formula; case; functional; mean transverse strain ε_trans [%]
wurtzite gallium(III) phosphide; uniaxial strain ε = +0.5% along [1-100]; PBEsol; -0.103